formula	system	method	remark	isotropic ¹⁷O hyperfine coupling [MHz]	principal ¹⁷O hyperfine value (smallest in size) [MHz]	principal ¹⁷O hyperfine value (middle in size) [MHz]	principal ¹⁷O hyperfine value (largest in size) [MHz]
a-InGaZnO4 (cooling rate 3 K/ps)	O atom (neighbours Zn at 1.99 Å (which has 4 O), In at 2.17 Å (6 O), In at 2.25 Å (6 O), In at 2.27 Å (6 O); 2.47 Å from the defect) at interstitial H (charge 0; as H on metal; nearest metals Zn at 1.8 Å, Zn at 1.9 Å, In at 2.5 Å, Ga at 2.8 Å and Zn at 3.4 Å)	LAK on r²SCAN geometries	a learned potential made the glass; the structure isn't a minimum in HSE06; this form is never the stable one in HSE06	-27.5	-14.3	-14.6	-53.7